A tin-for-selenium substitution (Sn_Se) (site 1 of 4) in 4Hc-tantalum(IV) selenide (1 in 24) was studied in HSE12, where its density of states within about 0.4 eV of the Fermi energy equals 0.404 states/eV per atom.
the Zn3Mg2S4Te(11-20) surface (space group R3m, No. 160) (7.9 Å film) was studied in HSE12+SOC, where its computed electronic band gap equals 3.2 eV.
Ga7InTeSe7 (space group P3m1, No. 156) was studied in r2SCAN+D3(BJ), where its computed widest gap in the density of states around E_F equals 0.947 eV and its computed gap between the highest occupied and lowest unoccupied levels equals 0.947 eV.
the BaSe2S(100) surface (space group P-421m, No. 113) (3.5 Å film) was studied in HSE06 hybrid DFT, where its computed electronic band gap equals 1.7 eV.